{"compound": "P/Ru(0001) adlayer system with atomic P", "system": "1.02 nm² of surface per periodic cell", "method": "RPBE//rev-vdW-DF2", "mean formation energy per adsorbate (1.0 per nm², against PH3(g) and H2(g)) [eV]": -1.78, "mean formation energy per adsorbate (3.9 per nm², against PH3(g) and H2(g)) [eV]": -1.70, "mean formation energy per adsorbate (5.9 per nm², against PH3(g) and H2(g)) [eV]": -1.55, "mean formation energy per adsorbate (7.9 per nm², against PH3(g) and H2(g)) [eV]": -1.50, "mean formation energy per adsorbate (9.8 per nm², against PH3(g) and H2(g)) [eV]": -1.36, "mean formation energy per adsorbate (11.8 per nm², against PH3(g) and H2(g)) [eV]": -1.19}
{"compound": "Ge:Hf0.5Zr0.5O2 in the non-polar Pbcn phase, 18.8% Ge on cation sites", "system": "fully relaxed, single Hf13Zr13Ge6O64 SQS", "method": "r2SCAN+rVV10", "effective coordination number of Ge": 5.4, "mean bond length of Ge [Å]": 1.900, "effective coordination number of Hf": 5.8, "mean bond length of Hf [Å]": 2.080, "effective coordination number of Zr": 6.1, "mean bond length of Zr [Å]": 2.117}